Calculated properties

tetragonal Ti2Te in I4/mmm
functional: HSE06 hybrid DFT
DOS within ~0.4 eV of E_F: 0.537 states/eV per atom

Ca2AuO2Br in R-3m
functional: r2SCAN meta-GGA
volume per atom: 19.8 Å³ per atom